Calculated properties

- HfZrCTe [P-6m2]: HSE06 hybrid DFT calculated band gap 0.00 eV
- monoclinic PtV [P2_1/m], on the lattice of VNi: HSE06 hybrid DFT lowest optical-branch frequency at the BZ center (negative for an imaginary mode) 119.6 cm^-1